Simulation summary

| Crystal | Symmetry | Method | Field gradient Vzz (Cl) [×10²¹ V/m²] | Field gradient's asymmetry (Cl) | Quadrupole coupling size (Cl) [MHz] | Highest NQR line (Cl) [MHz] |
|---|---|---|---|---|---|---|
| C10H12Cl2N2Si | C2/c | r²SCAN+rVV10 | 12.6 | 0.05 | 25.0 | 12.5 |